diamond cubic Si in Fd-3m, interstitial Os, charge 0, spin 1, about Td symmetry, nucleus: Si with 4 Si at 2.35 to 2.36 Å, 8.17 Å from the atom with the most spin, mean of 12 alike by DD-PBE0 on HSE06 geometries (remark: the isotropic part lacks core polarization) → isotropic hyperfine constant a(²⁹Si) -1.74 MHz, b(²⁹Si) (A∥ = a + 2b) -0.20 MHz